Calculated properties

When a CuInP2S6-type monolayer of AgBiP2S6 (uniform polarization reversal at fixed lattice) is calculated with PBEsol (remark: not checked against measurements), the ΔE_sw is 9.3 meV per 10-atom cell.